Calculations on the vapor-phase elimination of atomic F from CHFI to give CHI with ωB97M-V//ωB97X-D3(BJ) (remark: not checked against measurements; a ground state's spin is unsure) yield a 0 K bond dissociation energy of 4.85 eV.
Calculations on the gas-phase dissociation SiMe(vinyl) → SiMe + C2H3 with B2GP-PLYP-D3(BJ)//ωB97X-D3(BJ) (remark: not checked against measurements) yield a 0 K bond dissociation energy of 3.63 eV.
Calculations on the gas-phase dissociation AlH3(NH3) → AlH3 + NH3 with r²SCAN-D4//ωB97X-D3(BJ) (remark: not checked against measurements) yield a 0 K bond dissociation energy of 1.19 eV.
With r²SCAN-D4//ωB97X-D3(BJ), we obtain for the MoO₂ + NH₂ dissociation channel of the isolated MoO₂(NH₂) molecule (remark: not checked against measurements) a 0 K bond dissociation energy of 4.12 eV.
Calculations on the vapor-phase elimination of atomic O from VOF to give VF with B2GP-PLYP-D3(BJ)//ωB97X-D3(BJ) (remark: not checked against measurements) yield a 0 K bond dissociation energy of 6.63 eV.
Calculations on the gas-phase dissociation CH2FCN → CHFCN + H (parent molecule: fluoroacetonitrile) with CCSD(T)//ωB97X-D3(BJ) (remark: not checked against measurements) yield a 0 K bond dissociation energy of 3.95 eV.
With ωB97M-V//ωB97X-D3(BJ), we obtain for the vapor-phase elimination of atomic H from TaH₂Cl₃ to give TaHCl₃ (remark: not checked against measurements) a 0 K bond dissociation energy of 2.48 eV.
Calculations on the gas-phase dissociation Ru(MeCp)2 → Ru(MeCp) + MeCp with r²SCAN-D4//ωB97X-D3(BJ) (remark: not checked against measurements) yield a 0 K bond dissociation energy of 5.79 eV.
With PBE0-D3(BJ)//ωB97X-D3(BJ), we obtain for the vapor-phase elimination of atomic I from GeCl₂I₂ to give GeCl₂I (remark: not checked against measurements) a 0 K bond dissociation energy of 2.42 eV.
Calculations on the gas-phase dissociation WO(OH) → WO + OH with CCSD(T)//ωB97X-D3(BJ) (remark: not checked against measurements; a ground state's spin is unsure) yield a 0 K bond dissociation energy of 4.73 eV.
Calculations on the gas-phase dissociation GaMe(OH2) → GaMe + H2O with B2GP-PLYP-D3(BJ)//ωB97X-D3(BJ) (remark: not checked against measurements) yield a 0 K bond dissociation energy of 0.20 eV.
With PBE0-D3(BJ)//ωB97X-D3(BJ), we obtain for bond scission in a free Sn(OAc) molecule yielding Sn and OAc (remark: not checked against measurements; an atom's spin-orbit lowering may be too small) a 0 K bond dissociation energy of 3.90 eV.
With r²SCAN-D4//ωB97X-D3(BJ), we obtain for the vapor-phase elimination of atomic I from SiFCl₂I to give SiFCl₂ (remark: not checked against measurements) a 0 K bond dissociation energy of 3.08 eV.
With B2GP-PLYP-D3(BJ)//ωB97X-D3(BJ), we obtain for the gas-phase dissociation NiF2 → NiF + F (remark: not checked against measurements) a 0 K bond dissociation energy of 4.69 eV.
With CCSD(T)//ωB97X-D3(BJ), we obtain for the vapor-phase elimination of atomic Cl from GeCl₂ to give GeCl (remark: not checked against measurements) a 0 K bond dissociation energy of 4.02 eV.
With PBE0-D3(BJ)//ωB97X-D3(BJ), we obtain for the gas-phase dissociation Hf(NHMe)4 → Hf(NHMe)3 + NHMe (remark: not checked against measurements) a 0 K bond dissociation energy of 4.09 eV.
With B2GP-PLYP-D3(BJ)//ωB97X-D3(BJ), we obtain for the gas-phase dissociation BH2(AsH3) → BH(AsH3) + H (remark: not checked against measurements; a ground state's spin is unsure; a species has a lower, rearranged form; the neutral has a lower form) a 0 K bond dissociation energy of 4.23 eV.
Calculations on the vapor-phase elimination of atomic I from CHClBrI to give CHClBr with r²SCAN-D4//ωB97X-D3(BJ) (remark: not checked against measurements) yield a 0 K bond dissociation energy of 1.72 eV.
With ωB97M-V//ωB97X-D3(BJ), we obtain for the vapor-phase elimination of atomic H from NiHI to give NiI (remark: not checked against measurements) a 0 K bond dissociation energy of 2.12 eV.
Calculations on the gas-phase dissociation AcOMe → CH3OCO + CH3 (parent molecule: methyl acetate) with ωB97M-V//ωB97X-D3(BJ) (remark: not checked against measurements) yield a 0 K bond dissociation energy of 4.07 eV.
With r²SCAN-D4//ωB97X-D3(BJ), we obtain for the gas-phase dissociation Ge(OMe)4 → Ge(OMe)3 + OCH3 (remark: not checked against measurements) a 0 K bond dissociation energy of 3.52 eV.
With PBE0-D3(BJ)//ωB97X-D3(BJ), we obtain for the vapor-phase elimination of atomic Br from GaOBr to give GaO (remark: not checked against measurements) a 0 K bond dissociation energy of 3.12 eV.
Calculations on the gas-phase dissociation RhCp(CO) → Rh(CO) + Cp with CCSD(T)//ωB97X-D3(BJ) (remark: not checked against measurements; some of this molecule's thresholds have a large triples correction; a ground state's spin is unsure) yield a 0 K bond dissociation energy of 3.22 eV.
With r²SCAN-D4//ωB97X-D3(BJ), we obtain for the vapor-phase elimination of atomic F from POF₂ to give POF (remark: not checked against measurements) a 0 K bond dissociation energy of 3.53 eV.
With r²SCAN-D4//ωB97X-D3(BJ), we obtain for the gas-phase dissociation Mo(NtBu)Me → MoMe + NtBu (remark: not checked against measurements) a 0 K bond dissociation energy of 4.05 eV.
Calculations on the gas-phase dissociation SiCl2(py) → SiCl(py) + Cl (py: pyridine) with B2GP-PLYP-D3(BJ)//ωB97X-D3(BJ) (remark: not checked against measurements) yield a 0 K bond dissociation energy of 4.19 eV.
With B2GP-PLYP-D3(BJ)//ωB97X-D3(BJ), we obtain for the gas-phase dissociation HfCp2F → HfCpF + Cp (remark: not checked against measurements) a 0 K bond dissociation energy of 4.67 eV.
With PBE0-D3(BJ)//ωB97X-D3(BJ), we obtain for the gas-phase dissociation Mo(CO)5(OH2) → Mo(CO)5 + H2O (remark: not checked against measurements) a 0 K bond dissociation energy of 0.75 eV.
Calculations on the TeO₂(OH) + OH dissociation channel of the isolated TeO₂(OH)₂ molecule with r²SCAN-D4//ωB97X-D3(BJ) (remark: not checked against measurements) yield a 0 K bond dissociation energy of 2.61 eV.
Calculations on the gas-phase dissociation SbMe2(NCO) → SbMe(NCO) + CH3 with ωB97M-V//ωB97X-D3(BJ) (remark: not checked against measurements) yield a 0 K bond dissociation energy of 2.53 eV.
Calculations on the MoCl₅ + SH dissociation channel of the isolated MoCl₅(SH) molecule with r²SCAN-D4//ωB97X-D3(BJ) (remark: not checked against measurements) yield a 0 K bond dissociation energy of 0.96 eV.
Calculations on the vapor-phase elimination of atomic O from IrOCl₄ to give IrCl₄ with ωB97M-V//ωB97X-D3(BJ) (remark: not checked against measurements) yield a 0 K bond dissociation energy of 2.87 eV.